First-principles data

Formula, Symmetry, Method, Average hole effective mass (G0W0) [m_0]
As4Cd2GeSi, I-4, "G0W0@r²SCAN, with spin-orbit coupling where it matters, averaged at 300 K, over all directions", 0.28
MgS8SbSc3Zn, P21/m, "G0W0@r²SCAN, with spin-orbit coupling where it matters, averaged at 300 K, over all directions", 1.76
MgTe5Zn4, P3m1, "G0W0@r²SCAN, with spin-orbit coupling where it matters, averaged at 300 K, over all directions", 0.58
O5Si2Tl2, Fm-3m, "G0W0@r²SCAN, with spin-orbit coupling where it matters, averaged at 300 K, over all directions", 2.88
Ge2O3, R-3c, "G0W0@r²SCAN, with spin-orbit coupling where it matters, averaged at 300 K, over all directions", 0.47
GeO4Si, I-4, "G0W0@r²SCAN, with spin-orbit coupling where it matters, averaged at 300 K, over all directions", 9.80
O12Ra4SnTi2Zr, P63mc, "G0W0@r²SCAN, with spin-orbit coupling where it matters, averaged at 300 K, over all directions", 3.90
CdGeP2 chalcopyrite, -, "G0W0@r²SCAN, with spin-orbit coupling where it matters, averaged at 300 K, over all directions", 0.33